Computed values

Within r2SCAN, the (100) InGaTe3 surface in C2, #5 (19.1 Å thick film) (remark: doubtful: the cell's symmetry or starting geometry may have kept it from a lower structure) is found to have an electron affinity (EA) of 4.61 eV.
the (110) CoPtCuAl5 surface in P4mm, #99 (6.0 Å thick film) was studied in HSE12s, where its electronic density of states near the Fermi level (within about 0.2 eV) equals 0.357 states/eV per atom, its spin polarization near E_F equals -3.98 % and its maximum site-projected spin moment equals 1.838 Bohr magnetons.
A neutral C interstitial in SnSi4C2Ge3 in Cm (30-atom cell, from the pure elements) was studied in HSE06 (remark: doubtful: it includes the strain energy of another functional's geometry), where its formation energy E_f equals 1.18 eV.
Sn(Al) (9-fold site) in La3NiAl5 in P31m, #157 (1/15 substitution) was studied in r2SCAN, where its a-axis lattice constant equals 7.299 angstrom, its lattice constant c equals 4.534 angstrom, its mean dopant–neighbour distance over the 9 closest atoms equals 3.142 angstrom and its volumetric strain based on volume per atom equals 1.313 %.
Within r2SCAN+D3(BJ), F(Cl) in ordered ZrBr1.5Cl1.5 in P-62m, #189 (1/9 substitution) is found to have an a-axis lattice constant of 6.653 angstrom, a lattice constant c of 6.105 angstrom, a mean dopant–neighbour distance over the 2 closest atoms of 2.143 angstrom and a volumetric strain based on volume per atom of 0.206 %.
Within HSE06, the (11-20) Y2Ni2Te surface in P-6m2, #187 (8.0 Å thick film) is found to have a computed bandgap of 0.00 eV.
In5N4P in R3m was studied in HSE06, where its electronic density of states near the Fermi level (within about 0.2 eV) equals 0.053 states/eV per atom.
Within HSE06, Se substituting for O (site 3 of 4) in hexagonal YGaO3 in P63cm (1 in 18) is found to have an average distance from the dopant site to its nearest neighbor of 2.285 angstrom and a volumetric strain based on volume per atom of 5.357 %.
Within r2SCAN+SOC, the (100) AgInBi surface in Immm, #71 (6.2 Å thick film) (remark: doubtful: it includes the strain energy of another functional's geometry) is found to have a specific surface energy of 0.58 J m⁻².
Within PBEsol, the (010) Sr2Ga2Al surface in C2/m, #12 (4.6 Å thick film) (remark: doubtful) is found to have an electronic density of states near the Fermi level (within about 0.2 eV) of 0.601 states/eV per atom.
Within PET-OMat-S+D3(BJ) (machine-learned potential), an atomically thin sheet of TlCl2Br in Cm, #8 (number of layers: 2) is found to have a cleavage energy of 0.19 J m⁻².
Bi(Ge) (site 1 of 2) in Pd2Ge in P31m, #157 (1/9 substitution) was studied in TM, where its electronic density of states near the Fermi level (within about 0.4 eV) equals 0.220 states/eV per atom.
the (11-20) Ru3Co2Ni surface in P3m1, #156 (3.9 Å thick film) was studied in LDA (remark: doubtful: it includes the strain energy of another functional's geometry), where its specific surface energy equals 3.59 J m⁻².
the (11-20) Hg2ZnTe3 surface in P3m1, #156 (6.7 Å thick film) was studied in HSE12s, where its computed minimum direct energy gap equals 1.738 eV.
HfTi3N in Amm2, #38 was studied in r2SCAN-L (remark: doubtful: it includes the strain energy of another functional's geometry), where its energy of mixing ΔE_mix (reference states: Ti4N and Hf4N, both in space group Cmmm) equals 29.61 meV atom⁻¹.
Within HSE06, a neutral In vacancy (site 2 of 3) in In6AlSb7 in Imm2 (28-atom cell) (remark: doubtful: a missing or small moment may come from starting with too little spin, or none) is found to have a total magnetic moment per cell of 0.000 Bohr magnetons and a maximum site-projected spin moment of 0.000 Bohr magnetons.